P2S (space group P21/m) by rVV10 → highest zone-centre vibration of the computed cell 461.9 cm⁻¹